Simulation summary

According to r²SCAN, C on P's site next to O on P's site in zinc-blende InP (F-43m) (charge 0, Cs symmetry, local vibrational mode: the 2nd highest of 6) (remark: the structure may be metastable in r2SCAN) has a fraction of the mode's kinetic energy localized on the defect's C atom of 0.95 and an angular deviation from ⟨110⟩ of the motion of the carbon atom in the defect of 0 degrees. At the rev-vdW-DF2 level, an ordered monolayer of the carboxylic acid C12H25NO2 (R-COOH → RCOO* + H*, R = 11-aminoundecyl, H* on a surface anion) on clean (101) facet of anatase-phase TiO$_{2}$ (3.45 molecules/nm², 2 per cell) (remark: not checked against measurements) shows a monolayer formation energy per molecule from the uncoated substrate and the vapor (negative values favorable) of -2.19 eV and an area-normalised energy of reaction between the uncoated substrate and the vapour (negative when exothermic) of -7.5 eV/nm². According to r2SCAN+rVV10, the reaction Si-O + CH3OH → Si-OCH3 + H-O of one molecule with one Si-O bond in organosilica glass (SiCOH) with Si:CH3 = 3:1 (model composition Si$_{30}$C$_{10}$O$_{55}$H$_{30}$) (for one 1.63 Å Si–O bond chosen for its low-energy transition state, attacked Si coordinated by 4 O, leaving O by 2 Si, Si–O–Si angle 126°) (remark: the glass is a bond-switching model) has a ΔE$_{ZPE}$ (free gas + empty glass → pre-reactive complex) of 0.04 eV, a zero-point energy (ZPE) contribution to the transition state energy, referenced to the isolated molecule and the empty glass of -0.05 eV and a ΔZPE of reaction (vs. free molecule + bare glass) of 0.06 eV. According to DD-PBE0 on HSE06 geometries, a N-site vacancy paired with Mn substituting for Ga in hexagonal GaN (charge +3, spin 2, about Cs symmetry, nucleus: Ga with 4 N at 1.92 to 1.98 Å, 2.97 Å from the atom with the most spin, mean of 2 alike) (remark: the isotropic part lacks core polarization) has a ⁶⁹Ga isotropic hyperfine coupling of 11.8 MHz and an anisotropic part (A∥ − a$_{iso}$)/2 of the ⁶⁹Ga hyperfine interaction of 1.28 MHz. At the ωB97X-D3(BJ) level, the gas-phase protolysis Co(Me-amd)2 + N2H4 → Co(Me-amd)(NH2NH) + HMe-amd (HMe-amd: N,N'-dimethylacetamidine, Me-amd: N,N'-dimethylacetamidinate) (remark: a ground state's spin is unsure) shows a reaction entropy ΔS$_{r}$ (298 K, 1 bar) of 36.1 J/(mol K) and a ZPE correction to ΔH$_{rxn}$ of 0.3 kJ mol⁻¹. At the r²SCAN level, B diffusing interstitially in TaSi$_{2}$ (P6$_{2}$22) (transition state (highest barrier) for (001) in-plane diffusion, B surrounded by 2 Si and 1 Ta, host Si off its lattice positions) shows a B Bader charge of -1.57 e and a QTAIM atomic basin volume of B of 11.7 Å^3. At the optB88-vdW//rev-vdW-DF2 level, cleavage of Al(CH$_{3}$)$_{2}$Br* into Al(CH$_{3}$)$_{2}$* + Br* on a D0₂₃ ZrAl$_{3}$(110) slab terminated by Al (remark: the same calculation in rev-vdW-DF2 missed its lab check) shows an activation energy from the adsorbed reactant of 0.04 eV and a transition-state energy relative to the gas-phase reactant of -1.44 eV. At the HSE06 level, the polar Pca2₁ phase of HfO$_{2}$ with 6.25 cat.% Mg and 6.25 cat.% W (at zero stress, single quasirandom Hf$_{28}$Mg$_{2}$W$_{2}$O$_{64}$ supercell without domain walls, tensor axes: 1 long axis, 3 along P (P = 0 in fluorite)) (remark: not checked against measurements) shows an elastic tensor component C$_{44}$ of 91 GPa, an elastic tensor component C$_{55}$ of 76 GPa and an elastic tensor component C$_{66}$ of 117 GPa. At the HSE06 level, Au on C's site in C (Fd-3m) (charge +2, spin 1/2, about C3v symmetry, nucleus: C with 3 C at 1.50 Å and 1 Au at 1.89 Å, with the most spin) shows an isotropic ¹³C hyperfine coupling constant of 67.3 MHz, a b(¹³C) (where A∥ = a + 2b) of 52.0 MHz, a N↑ − N↓ in the atom's Voronoi cell of 0.412 electrons, a local s-channel spin population (PAW-sphere projection) of 0.018 electrons and a p contribution to the site's PAW-sphere spin magnetisation of 0.279 electrons. At the DD-RSH-CAM level, Li substituting for Al in AlInP$_{2}$ (P$\bar{4}$m2) shows a ZPL (e⁻ capture at q = -1) of 1.79 eV, a structural relaxation energy after a defect of charge -1 captures an electron of 0.30 eV, an average phonon energy for electron capture in charge state -1 of 34 meV, a Huang–Rhys factor S (lower bound, electron capture, q = -1) of 8.6, a classical electron capture barrier for charge state -1 of 1.89 eV and an E$_{em}$ (radiative e⁻ capture, initial charge -1) of 1.50 eV. At the ωB97X-D3(BJ) level, the entrance-channel complex of the gas-phase RhCl(CO)$_{2}$ + CH$_{3}$SH → Rh(CH$_{3}$S)(CO)$_{2}$ + HCl protolysis (in the singlet electronic state) shows a S − ΣS(free reactants) at 298 K, 1 bar of -167.8 J/(mol K) and a sum of Hirshfeld charges on the atoms of the first reactant of -0.25 e. According to DD-PBE0 on HSE06 geometries, W substituting for Hf in ferroelectric orthorhombic HfO$_{2}$ (defect charge -3, electron spin 1/2, point symmetry ~C1) (remark: the electron may be partly the host's own) has a sum of Hf atomic spin populations of -0.01 electrons, a sum of O atomic spin populations of 0.18 electrons and a sum of W atomic spin populations of 0.83 electrons. At the r²SCAN level, an O atom (bonded to 4 In; 2.79 Å from the defect) at an O vacancy (charge 0; the missing O was bonded to 3 In; nearest metals In at 1.5 Å, In at 1.9 Å, In at 2.7 Å, In at 2.8 Å and Zn at 2.9 Å) in amorphous In-Zn-O with In:Zn = 5:1 (remark: such values missed their lab check; a learned potential made the glass) shows a nuclear quadrupole coupling constant C_Q of ¹⁷O of 2.52 MHz and an EFG tensor asymmetry of 0.89. According to ωB97M-V/SMD//B3LYP-D4 with no outer waters and a literature proton hydration energy, the aqueous equilibrium [Mg(C4H5O6)(H2O)5]⁺ ⇌ [Mg(C4H4O6)(H2O)5] + H⁺ (ligand, in any protonation state: L-tartrate) (remark: this method missed its lab check; the method's mean absolute error on like measurements is 4.1 log units) has a pK_a at 25 °C of -0.1 and a ΔG° of reaction at 25 °C of -0.4 kJ mol⁻¹. At the HSE06//r2SCAN+rVV10 level, an isolated Ge atom adsorbed on the clean α-Al$_{2}$O$_{3}$(0001) surface (remark: the same calculation in r2SCAN+rVV10 missed its lab check on barriers) shows an adatom migration barrier for hopping in the most favourable direction of 0.383 eV. According to BEEF-vdW on rev-vdW-DF2 geometries, an ordered monolayer of C6H6O (R-OH → RO* + H*, R = phenyl, H* on a surface anion) on clean ($\bar{1}$11) surface of monoclinic ZrO$_{2}$ (4.51 molecules/nm², 2 per cell) (remark: not checked against measurements) has a monolayer formation energy per molecule from the uncoated substrate and the vapor (negative values favorable) of -1.11 eV. At the r2SCAN+rVV10 level, the etch step CF4(g) → CF3 (near the surface, with no covalent bond to it) + F (on 1 Cu), with the surface's Cu-Cu and Cu-Cu formed (CF4 breaking its C-F bond) on clean Cu$_{2}$O(111) (computational cell spanning 1.24 nm² in the surface plane) (remark: the surface is metastable, as it has a lower form) shows a HOMO level of the slab before the etch step (E$_{vac}$ = 0) of -5.20 eV, an E$_{LUMO}$ (slab, before reaction, vs. vacuum) of -4.31 eV and a μ$_{⊥}$(TS) − μ$_{⊥}$(initial surface) per cell, positive toward the vacuum of -0.08 e Å. According to r²SCAN, a Zn atom (bonded to 4 O; to 5 O without the defect; 2.28 Å from the defect) at an O vacancy holding one H (charge +1; as H on metal; the missing O was bonded to 1 In, 1 Ga and 2 Zn; nearest metals In at 2.0 Å, Zn at 2.1 Å, Zn at 2.3 Å, Ga at 2.5 Å and In at 3.6 Å) in amorphous indium gallium zinc oxide with an atomic ratio of In:Ga:Zn = 3:2:1 (remark: not checked against measurements; a learned potential made the glass; includes a lasting rearrangement of the glass; without the cell's charged background, about 0.2 eV higher per unit of positive charge; with the core hole its sign may differ) has an initial-state contribution to the Zn 1s binding energy shift from the average over Zn atoms in the defect-free film of 0.43 eV and an initial-state Zn 1s core-level binding energy shift relative to the same atom in the defect-free structure of 0.52 eV. According to harmonic transition-state theory on RPBE//rev-vdW-DF2, the surface reaction Al(CH$_{3}$)$_{2}$Cl(a) → Al(CH$_{3}$)Cl(a) + CH$_{3}$(a) on Al-terminated Al$_{3}$Ti(110) with I preadsorbed at 6.4 atoms nm⁻² (1.4 nm² of surface per periodic cell) (remark: the layer has a lower arrangement that the search missed; the barrier may be too high, as the path starts above the reactants' lowest state; the surface itself rearranges; counts from the reactant's rearranged layer; the top may be too high, as its layer is in a higher form than the reactant's; DFT didn't follow the whole path; may be too fast, as any rise to the separated fragments isn't counted) has a log10 of the reactive uptake coefficient at 300 °C, excluding site blocking by the layer of -35.3. At the DD-PBE0 on HSE06 geometries level, Mg on Al's site next to a vacancy of N in wurtzite AlN (P63mc) (charge -1, spin 1/2, about Cs symmetry, nucleus: Al with 4 N at 1.88 to 1.89 Å, 3.04 Å from the atom with the most spin) (remark: the isotropic part lacks core polarization) shows an isotropic component of the aluminum-27 hyperfine interaction of 17.7 MHz and a ²⁷Al anisotropic hyperfine constant b (A∥ = a + 2b) of 1.45 MHz. At the HSE06 level, Ag at an interstitial site in tetragonal TiBaO$_{3}$ (using elemental reference phases for the atomic chemical potentials) (remark: the perfect host is probably unstable at 0 K; a lower state may be missing; not checked against measurements) shows a formation energy with the Fermi level at midgap of 4.82 eV, a favored charge state for the Fermi level at the gap center of 2 e, a formation energy E$_{f}$ of the defect with charge +3 for a Fermi level at the top of the valence band of 0.11 eV, a formation energy E$_{f}$ of the defect with charge +2 for a Fermi level at the top of the valence band of 1.47 eV and a formation energy E$_{f}$ of the defect with charge +1 for a Fermi level at the top of the valence band of 3.29 eV. At the harmonic transition-state theory on r2SCAN+rVV10//rev-vdW-DF2 level, the reaction Ru(MeCp)2* → Ru(cyclo[C(CH2)CHCHCHCH])(MeCp)* + H* on Ru(0001) precovered with 7.5 NH per nm² (1.59 nm² cell) (remark: the same calculation in rev-vdW-DF2 missed its lab check on clean surfaces' barriers; the layer has a lower arrangement that the search missed; any barrier to entering the layer is left out; may be too fast, as any rise to the separated fragments isn't counted) shows a log10 of the reactive uptake coefficient at 300 °C, excluding site blocking by the layer of -0.5. At the DD-RSH-CAM level, Be on Al's site in Al8SbAs7 (F-43m) (an ordered alloy, on the 16e site with 3 As + 1 Sb neighbours at a mean 2.49 Å) shows a nearest-neighbor Be-As distance (charge state 0) of 2.28 Å, an off-center displacement of Be (charge state 0) of 0.09 Å, a nearest-neighbor Be-As distance (charge state -1) of 2.30 Å and an off-center displacement of Be (charge state -1) of 0.02 Å. According to harmonic transition-state theory on rev-vdW-DF2, the reaction Ni(tmeda)Cl2* → Ni(CH3N(CH2)CH2CH2N(CH3)CH3)Cl2* + H* on Ni/Si-terminated NiSi(111) precovered with 7.8 Ni per nm² (1.54 nm² cell, tmeda: tetramethylethylenediamine) (remark: this method missed its lab check on clean surfaces' barriers; may be too fast, as any rise to the separated fragments isn't counted) has a log10 of the reaction probability per gas-surface collision at 300 °C of 0.0. According to r2SCAN+rVV10, the etch step (*N)2(*NH)SiCl + HCl(g) → (*N)(*NH)SiCl2 + *NH (HCl breaking the Si-N back bond (to *N)) on β-Si$_{3}$N$_{4}$(0001) (Cl: 6.0 nm⁻², NH: 6.0 nm⁻²) (computational cell spanning 1.50 nm² in the surface plane) (remark: this method missed its lab check on barriers; a higher saddle may lie on the way; the saddle covers only a later part of the step; the saddle may be that of another motion) has an E$_{a}$ (from the adsorbed state) of 2.74 eV and an energy of the transition state with respect to the infinitely separated reactants of 2.57 eV. According to LAK on r2SCAN geometries, an O atom (bonded to 3 In and 1 Ga at 1.98 to 2.27 Å) in amorphous indium gallium zinc oxide with an atomic ratio of In:Ga:Zn = 3:1:1 (no defects, quench #7) (remark: such values missed their lab check; a learned potential made the glass) has a nuclear quadrupole coupling constant C_Q of ¹⁷O of 2.64 MHz. According to RPBE//rev-vdW-DF2, CH$_{3}$* on Si-terminated NbSi$_{2}$(10$\bar{1}$2) precovered by N(CH$_{3}$)$_{2}$* at 3.9 nm⁻² (1.53 nm² of surface per periodic cell) (remark: the same calculation in rev-vdW-DF2 missed its lab check on clean surfaces) has an energy of adsorption (negative = exothermic) of -1.36 eV and a ΔΔE_ads vs. clean surface (positive = weaker binding) of 0.67 eV. According to transition-state theory on r2SCAN+rVV10, the reaction Si3H8(g) → SiH(SiH3)2* + H* (dissociative adsorption) at two neighbouring top atoms (bare Si and bare Si) on otherwise H-terminated Si(111) (cell cross-section 1.15 nm² parallel to the surface) (remark: this method missed its lab check on barriers; a lower path may exist) has a log10(k/s⁻¹) from the adsorbed state at 800 °C of 12.3 and a log10(k/s⁻¹) from the adsorbed state at 1000 °C of 12.3. At the PBE0-D3(BJ)//ωB97X-D3(BJ) level, the gas-phase ion-pair formation e⁻ + Pt(CO)2(NMe3) → Pt(CO)2⁻ + NMe3⁺ + e⁻ (remark: not checked against measurements) shows a thermodynamic threshold (T = 0 K) of 7.15 eV. According to HSE06 at r2SCAN's lattice, Si substituting for Ge paired with Hf substituting for Ge in alpha-quartz GeO$_{2}$ (P3$_{1}$21) (charge 0, C1 symmetry, local vibrational mode: the 3rd highest of 9, mainly a stretch of O-Si) (remark: its lab check passed, but had no case like this; may lie within the host's longitudinal optical band) has a harmonic vibrational wavenumber of 1034 cm^-1. At the r2SCAN+rVV10//rev-vdW-DF2 level, the loss of one H atom from adsorbed PH$_{3}$ to the Cu(111) surface, leaving PH$_{2}$* and H* (remark: the same calculation in rev-vdW-DF2 missed its lab check) shows an activation energy from the adsorbed reactant of 0.50 eV and a transition-state energy relative to the gas-phase reactant of -0.50 eV. According to DD-PBE0 on HSE06 geometries, a B-on-N antisite defect paired with a B-on-N antisite defect in h-BN (at the measured lattice, charge +1, spin 1/2, about Cs symmetry, nucleus: N with 3 B at 1.40 to 1.42 Å, 2.51 Å from the atom with the most spin) has an isotropic part of the nitrogen-14 hyperfine tensor of 2.73 MHz, a ¹⁴N dipolar HFCC A$_{dip}$ (A∥ = A$_{iso}$ + 2A_dip) of 4.37 MHz, a quadrupolar coupling constant C$_{Q}$ for nitrogen-14 of 1.43 MHz and a N↑ − N↓ in the atom's Voronoi cell of 0.079 electrons.